* Ta$_{2}$NbRu$_{3}$Ni$_{3}$Cu$_{3}$ [P$\bar{1}$, no. 2]: SevenNet-0 (machine-learned potential) (remark: doubtful: it relaxed to a cell whose proportions differ from the given one's by over 8%) bulk modulus K 187 GPa
* NaAlSnTeSe3 [P1], at 4 GPa: DFT-r2SCAN volume per atom 26.9 Å³/atom